| Formula | Symmetry | Method | Absorption cross section per unit volume of a small sphere in water from 400 to 700 nm [μm²/μm³] | Absorption cross section per unit volume of a small sphere in water from 700 to 1350 nm [μm²/μm³] |
|---|---|---|---|---|
| AuGa₅Mg | P4/mmm, tetragonal | r²SCAN | 7.1 | 1.9 |